DFT results

According to PET-OMAD-S (machine-learned potential), In2PSb (P-4m2) (33% unlike-species pairs, P-4m2 ordering) has a formation energy per atom of -0.10 eV/atom.

According to PBEsol, Al2AsSb (R3m) (remark: doubtful: it includes the strain energy of another functional's geometry) has a formation energy per atom of -0.24 eV/atom.

At the vdW-DF-cx level, NbO8PPb3 (R3m) (remark: doubtful: it includes the strain energy of another functional's geometry) shows a formation energy per atom of -1.97 eV/atom.

Experimentally, TiO2 (P42/mnm) has a formation enthalpy of -945 kJ/mol (rutile, 298.15 K). According to LAK, rutile TiO2 (P42/mnm) (remark: doubtful: it includes the strain energy of another functional's geometry) has a formation energy per atom of -3.42 eV/atom.

At the PBEsol level, AlLa2O6Sc (P4/mmm) shows a formation energy per atom of -3.43 eV/atom.

At the rev-vdW-DF2 level, C2Ge2PbSi3 (P3m1) shows a formation energy per atom of 0.26 eV/atom.

At the LDA level, Li2NbO6Ta (C2) (remark: doubtful: it includes the strain energy of another functional's geometry) shows a formation energy per atom of -2.98 eV/atom.

According to PBEsol, AgCrZrS4 (P2/m) (remark: doubtful: it includes the strain energy of another functional's geometry) has a formation energy per atom of -0.92 eV/atom.

According to LDA, As2Se2SnTe2 (R3m) has a formation energy per atom of -0.14 eV/atom.

At the RPBE level, AlBK2O6Zr (R3m) shows a formation energy per atom of -2.41 eV/atom.

At the LDA level, AlB2N2P (Imm2) (remark: doubtful: it includes the strain energy of another functional's geometry) shows a formation energy per atom of -0.84 eV/atom.

At the PBEsol level, HgCd2STe2 (P3m1) shows a formation energy per atom of -0.35 eV/atom.